## intermetallic CaMg3Ga4 (P4/mmm, no. 123)
r2SCAN results
ρλ figure of merit along the worst transport axis: 13.0 ×10⁻¹⁶ Ω m²

## La8Si3Te4S (R-3m)
r²SCAN+rVV10 results
spectral width of the indefinite-permittivity range: 0.00 eV
⟨ε_2^inter⟩ (800–2500 nm): 5.4

## rubidium protactinium telluride Rb3PaTe4 (Cmmm, no. 65)
r²SCAN+rVV10 results
density of states effective mass for electrons: 13 m_e
conduction-band effective DOS at 300 K: 1.2e+21 cm^-3
energy difference between the first and second conduction bands: 0.00 eV
hole mass: 1.1 m_e
density of states effective mass of holes: 1.0 m_e
N_V (300 K): 2.6e+19 cm^-3

## intermetallic Mg5Pt2AgIn2 (P4/mbm, no. 127)
r2SCAN results
Re(ε) at 633 nm: -22
absorptive part ε_2 of the complex permittivity for 633 nm light: 13

## lithium thallium neptunium telluride Li2Tl2NpTe4 (C2/m, no. 12)
r²SCAN+rVV10 results
E above hull: 47 meV/atom
cohesive energy: 3.41 eV atom⁻¹
calculated density: 7.02 g/cc
formation energy with SOC: -0.831 eV atom⁻¹

## intermetallic TaNb2Pd8 (C2/m, no. 12)
r2SCAN results
Re(ε) at 633 nm: 8.5
absorptive part ε_2 of the complex permittivity for 633 nm light: 27

## MgTi2O4 (P21)
r²SCAN+U results
maximum sphere-projected spin moment: 0.65 μ_B
energy of the lowest competing magnetic order relative to the lowest altermagnetic order: -66 meV per magnetic atom

## intermetallic Nb6MoIr (Amm2, no. 38)
r2SCAN results
L*: 84
CIELAB red-green coordinate a*: 0.00
color parameter b*: 5
C*: 5